First-principles data

Compound & Space group & Method & Formation energy [eV per atom] \\
\hline
Cu2 I6 Te1 & R-3, rhombohedral & r²SCAN+D3(BJ) & -0.37 \\